Computed values

At the ωB97M-V//r2SCAN+rVV10 level, atomic Cl adsorbed on aminated monoclinic HfO2(001), with 3.8 bridging NH2 and 3.8 bridging OH per nm² (coverage of 0.95 nm⁻²) (remark: not checked against measurements; the surface is metastable, as it has a lower form) shows an E_ads (negative for stable adsorption) of -1.15 eV and an adsorption energy referenced to half a gas-phase Cl2 molecule of 0.10 eV.
According to rev-vdW-DF2, Rh(CH2CHCH) adsorbed on Si-terminated MnP-type RhSi(011) (axes b < a < c) (remark: this method missed its lab check) has a ΔEf (vs. Rh(s), CH4(g), H2(g)) of 2.99 eV.
According to r2SCAN molecular dynamics, the recoil ejection of SiCl from the surface of slab of Si(100)-(2×1) with each dimer atom capped by one H and 0.8 caps per nm² subsequently exchanged for Cl (single trajectory, recoil energy 9.692 eV, whole SiCl group kicked along the outward surface normal, 3 Si–Si bonds to the surface, group's Si atom 1.94 Å below the topmost atom, 1.18 nm² cell, 0 K) has a vertical displacement of SiCl at 9.64 fs of 0.51 Å, a vertical displacement of SiCl at 20.01 fs of 1.02 Å, a vertical displacement of SiCl at 33.35 fs of 1.55 Å, a vertical displacement of SiCl at 48.57 fs of 2.05 Å, a vertical displacement of SiCl at 66.17 fs of 2.52 Å and a vertical displacement of SiCl at 88.17 fs of 3.02 Å.
According to RPBE//rev-vdW-DF2, the reaction SiHBr2* → SiBr2* + H* on Si-terminated ZrSi2(021) (axes c < a < b) (remark: not checked against measurements) has a reaction energy with each species adsorbed separately of -0.40 eV.
At the rev-vdW-DF2 on r2SCAN+rVV10 geometries level, single Hf atom on freestanding pristine monolayer 1H-WSe2 (remark: not checked against measurements; a trap on the path costs more to leave; the highest hop lies on one face, not in the crossing; assumes that the spin changes freely) shows a ΔE‡ for passage through the sheet, relative to the landing site of 0.35 eV.
According to HSE06 hybrid DFT, hexagonal wurtzite Al0.75Sc0.25N with a cation-site Mg fraction of 2.08% and an anion-site O fraction of 2.08% (σ = 0, monodomain, single SQS configuration, Al35Sc12MgN47O) (remark: not checked against measurements) has a piezoelectric tensor element e33 of 2.32 C/m2, a piezoelectric tensor element e31 of -0.73 C/m2, a piezoelectric tensor element e15 of -0.28 C/m2 and a piezoelectric modulus e31,f of a laterally clamped film of -1.99 C/m2.
At the r2SCAN + Boltzmann transport with a constant mean free path level, tetragonal Sn2Sc [#141] (r²SCAN geometry) (remark: not checked against measurements) shows a transverse orbital magnetoresistance ratio averaged over three axes for field times mean free path of 100 T nm of 4.4 %, a transverse orbital magnetoresistance ratio averaged over three axes for field times mean free path of 1000 T nm of 91 %, a relative resistivity change from orbital motion in a longitudinal magnetic field, averaged over three axes at Bℓ = 100 T nm of 1.8 % and a relative resistivity change from orbital motion in a longitudinal magnetic field, averaged over three axes at Bℓ = 1000 T nm of 24 %.
At the HSE06 ΔSCF on r2SCAN geometries level, a missing nitrogen atom paired with a substitutional germanium impurity at the aluminum site in 2H-aluminum nitride (charge 0, atom: N with 3 Al at 1.88 to 1.89 Å and 1 Ge at 1.97 Å, 2.0 Å from the defect) (remark: such values missed their lab check) shows a N 1s core-level shift (CLS) referenced to the ideal bulk crystal of -0.11 eV.
At the ωB97M(2)//PBE0-D3(BJ) level, the gas-phase reaction Rh(hfac)(chd) → Rh(chd) + hfac (chd: 1,3-cyclohexadiene, hfac: hexafluoroacetylacetonato) (remark: not checked against measurements; a structure keeps a stray imaginary mode) shows a BDE at 298 K of 508.1 kJ mol⁻¹.
According to r2SCAN + T-matrix and Boltzmann transport, a substitutional lithium impurity at the silicon site in β-silicon nitride [#176] (-3 charge state, 1 × 10²⁰ defects per cm³, excluding phonon scattering by free carriers) (remark: this method missed its lab check on dopants that give free carriers; this method makes the pure crystal's conductivity far too high) has an average mass-only phonon-defect scattering rate at 2 THz of 0.069 ns⁻¹, an average mass-only phonon-defect scattering rate at 3 THz of 0.44 ns⁻¹, an average mass-only phonon-defect scattering rate at 4 THz of 1.0 ns⁻¹, an average mass-only phonon-defect scattering rate at 6 THz of 5.2 ns⁻¹, an average mass-only phonon-defect scattering rate at 8 THz of 16 ns⁻¹ and an average mass-only phonon-defect scattering rate at 12 THz of 29 ns⁻¹.
At the harmonic transition-state theory on RPBE//rev-vdW-DF2 level, the reaction CCN* → CN* + C* on Ru/Si-terminated CsCl-type RuSi(110) shows a log10 of the forward rate constant in s⁻¹ at 200 °C of -2.4, a log10 of the forward rate constant in s⁻¹ at 300 °C of 0.2, a log10 of the forward rate constant in s⁻¹ at 400 °C of 2.1 and a base-10 logarithm of the per-site reverse rate constant in s⁻¹ at 300 °C and unit coverages of 5.5.
At the rev-vdW-DF2 level, the OH adlayer on the Si-terminated TiSi(210) surface (b < c < a) (surface cell area 0.97 nm²) (remark: not checked against measurements; at best metastable in rev-vdW-DF2; lies above a mixture of thinner and denser layers in rev-vdW-DF2) shows an average formation energy per adsorbate with respect to H2O and H2 gases, 12.3 adsorbates/nm² of -0.84 eV.
At the RPBE//rev-vdW-DF2 level, the reaction Mo((CH3)3CN)2(N(CH3)2)(NH)* → Mo((CH3)3CN)2(N(CH3)2)* + NH* on Mo/N-terminated β-Mo2N(001) (remark: this method puts whole depositions too far uphill; the program warned about an electronic state) shows a reaction energy with each species adsorbed separately of -0.06 eV.
At the r2SCAN meta-GGA level, an In atom (bonded to 6 O; 3.95 Å from the defect) at an O vacancy holding two H (charge +2; as one H on metal and a hydroxyl; the missing O was bonded to 2 Ga and 1 Zn; nearest metals Ga at 1.8 Å, Ga at 1.9 Å, Zn at 2.1 Å, Ga at 2.5 Å and Ga at 3.7 Å) in amorphous indium gallium zinc oxide with an atomic ratio of In:Ga:Zn = 2:1:1 (remark: such values missed their lab check, which had only other elements; a learned potential made the glass; the sign means little, as η is near 1) shows a C_Q(¹¹⁵In) of 183 MHz and an asymmetry parameter η of the electric field gradient tensor of 0.99.
According to r2SCAN+rVV10, CH4 adsorbed on bare W(110) (coverage 0.88 per nm², intact) has a Bader charge on the adsorbate (net, positive for electron loss) of -0.03 e and an adsorbate-induced work function change of -0.20 eV.
At the TASK on r2SCAN+rVV10 geometries level, 2H-phase WS2 (P63/mmc) with 3.12% Nb-for-W substitution (dopant concentration 5.7×10²⁰ cm⁻³) (layered bulk, periodic dopants (q = 0), undoped r2SCAN+rVV10 cell, w/o SOC) (remark: the same calculation in HSE06 missed its lab check) shows a computed carrier-induced bandgap shift at matched hole density (undoped host, uniform neutralising background) of 0.004 eV, an optical mass of the pristine host at the same hole density with compensating jellium of 0.740 m_0 and an unscreened plasma frequency ħω_p (undoped host, same hole density, compensating jellium) of 1.03 eV.
At the r2SCAN meta-GGA level, Pca2₁ Hf0.5Zr0.5O2 with 6.25% Sc on cation sites, compensated by vacancies on 1.56% of O sites (εxx = εyy = +1% referred to the polar phase's (111) plane, this phase's own lowest-energy orientation, one SQS realization, Hf15Zr15Sc2O63) (remark: not checked against measurements) shows a shortest pseudocubic lattice parameter of 5.067 Å, a median of the three pseudocubic lattice parameters of 5.111 Å and a longest edge of the pseudocubic cell of 5.276 Å.
According to GGA-PBEsol, the asymmetric 22.6° grain boundary (13 -11 3)/(7 13 -9) (Σ13) in L12 Al3Sc (remark: not checked against measurements) has an EGB of 1.01 J/m2.
According to r2SCAN+rVV10, a Si atom (in F3Si; bonded to 3 F, and to O and F of the surface) of reacted SiF4 (split into F3Si (on Al, F and O) and F (on Al)) on Al2O3 (amorphous, 7.2 surface F per nm²) (surface coverage 0.90 nm⁻²) (remark: one small patch, and a learned potential made the glass; the surface is metastable, as it has a lower form; other products may be lower) has a min. Si-F bond distance of 1.56 Å, a longest Si–F bond length of 1.67 Å, a Si–O bond length to the surface of 1.66 Å, a Si–F bond length to the surface of 2.01 Å and a Δz above the uppermost heavy atom of the adsorbate-free surface of -0.7 Å.
According to r2SCAN meta-GGA, an O atom (bonded to 3 Ga; to 1 In and 2 Ga without the defect; 3.24 Å from the defect) at interstitial H (charge -1; as a hydroxyl; nearest metals In at 2.6 Å, Zn at 2.6 Å, Ga at 2.7 Å, Ga at 2.8 Å and In at 3.0 Å) in amorphous InGaZnO4 (remark: not checked against measurements; a learned potential made the glass; metals trap two of the electrons, and in HSE06 such forms are almost never as stable as charge +1; includes a lasting rearrangement of the glass; without the cell's charged background, about 0.2 eV higher per unit of positive charge; with the core hole its sign may differ) has an O 1s binding energy shift in the initial-state approximation, relative to the O mean in the pristine film of -0.14 eV and an O 1s binding energy shift without final-state effects, relative to the same atom in the absence of the defect of 0.01 eV.
According to HSE06 ΔSCF on r2SCAN geometries, an O atom (neighbours Ga at 1.83 Å (which has 4 O), In at 2.11 Å (5 O), In at 2.19 Å (6 O)) in a-InGaO (In:Ga = 3:1) (quenched structure 1, no defects) (remark: not checked against measurements; a learned potential made the glass) has a XPS chemical shift ΔEb of the O 1s level relative to its mean in the defect-free film of 0.58 eV.
At the rev-vdW-DF2 level, Ti(N(CH3)2)2(CH3)Cl adsorbed on Al-terminated Al3Ti(110) shows a longest Ti–N bond in the adsorbed species of 2.27 Å, a longest C–N bond in the adsorbed species of 1.49 Å and an adsorbate Ti–Cl bond length of 2.43 Å.
At the HSE06 hybrid DFT level, N on As's site next to interstitial H in zinc-blende GaAs [F-43m] (in its lowest form at each charge) shows a relaxation volume in charge state 0 of -11.3 Å^3, a dE_f/dε for biaxial strain in the (001) plane, tension positive, q = 0 of 58 meV/%, a lowest slope of formation energy vs. tensile strain among defect orientations, uniaxial stress along [110], charge 0 of -18 meV/% and a strain sensitivity of the defect formation energy under [110] uniaxial tensile stress, signed maximum over orientations (q = 0) of 75 meV/%.
At the harmonic transition-state theory on r2SCAN+rVV10//rev-vdW-DF2 level, cleavage of hydrogen from surface-bound SiHI3, with SiI3 and H both staying adsorbed, on NiSi2(111) terminated by silicon (remark: the same calculation in rev-vdW-DF2 missed its lab check on barriers) shows a log10 of the forward rate constant in s⁻¹ at 200 °C of 7.6, a log10 of the forward rate constant in s⁻¹ at 300 °C of 8.6, a log10 of the forward rate constant in s⁻¹ at 400 °C of 9.2, a base-10 logarithm of the per-site reverse rate constant in s⁻¹ at 300 °C and unit coverages of -1.6 and a reactive sticking coefficient at 300 °C (log10) of -3.2.
According to r2SCAN+rVV10, the ligand transfer F* + SiCl4 → Cl* + SiFCl3, which hands Cl to a top Hf atom (originally bonded to 6 F) on amorphous HfF4 (1.39 nm² surface cell) (remark: one site of one small amorphous model) has a q_Bader(F, reacting atom) at the TS of -0.82 e, a q_Bader(Hf, reacting atom) at the TS of 2.86 e, a q_Bader(Si, reacting atom) at the TS of 3.03 e and a q_Bader(Cl, reacting atom) at the TS of -0.66 e.
According to CCSD(T)//ωB97X-D3(BJ), the splitting of a free CClBr2I molecule into neutral CBr2I and Cl fragments (remark: not checked against measurements) has a bond dissociation energy (BDE) at 0 K of 2.85 eV.
According to vdW-DF2, Pd(111) with adsorbed HfCl4 and no other surface species or termination layer (intact molecule, surface coverage 0.95 nm^-2) (remark: the same calculation in r2SCAN+rVV10 missed its lab check) has an E_ads (negative for stable adsorption) of -0.82 eV.
At the HSE06 on r2SCAN+rVV10 geometries level, α-PbO2-type TiO2 with 1 Zn for Ti and 1 O vacancy in 16 formula units (lowest arrangement found, stress-free) (remark: the same calculation in r2SCAN+rVV10 missed its lab check; these methods wrongly put other TiO2 phases below rutile; the α-PbO2-type cell's phonons weren't tested) shows a ΔE vs. rutile of 26.8 meV per formula unit.
At the LDA on rescaled PBEsol geometries level, a (10-11)-oriented hexagonal ruthenium metal surface [#194] (unreconstructed, terrace termination with the short first interlayer spacing) (remark: not checked against measurements) shows an E_surf of 3.5 J/m2.
According to r2SCAN meta-GGA, orthorhombic CoHfP [#62] (at the r2SCAN equilibrium geometry, lattice constants ordered b < a < c) (remark: its Fermi surface is small, so slight doping could change this greatly) has a specific Sharvin conductance, (001) plane of 0.0454 ×10¹⁵ S/m², a specific Sharvin conductance, (100) plane of 0.0390 ×10¹⁵ S/m², a specific Sharvin conductance, (010) plane of 0.0606 ×10¹⁵ S/m², a specific Sharvin conductance, (110) plane of 0.0566 ×10¹⁵ S/m², a specific Sharvin conductance, (101) plane of 0.0449 ×10¹⁵ S/m² and a specific Sharvin conductance, (011) plane of 0.0583 ×10¹⁵ S/m².
At the rev-vdW-DF2 level, cyclo[CH(SiH3)CHCHCHCH] adsorbed on silicon-terminated C54-TiSi2(111) (remark: some starts fell apart, so it may be short-lived) shows a zero-point energy change on adsorption (ΔZPE) of -0.01 eV, a Bader charge on the adsorbate (net) of -0.13 e, a work function shift on adsorption at 1 adsorbate per 1.36 nm² of -0.35 eV and a wavenumber of the stiffest harmonic adsorbate mode of 3132 1/cm.
According to RPBE//rev-vdW-DF2, the splitting of surface-bound Si2H6 into 2 surface-bound SiH3 fragments on molybdenum(110) with a pre-existing fluorine coverage of 7.1 atoms per nm² (surface cell area 1.12 nm²) (remark: the layer rearranges into a higher form than its reference, and a lower one may exist; further bonds break past the saddle) has a transition-state level on the energy profile, with the gas-phase reactant as zero of -0.86 eV.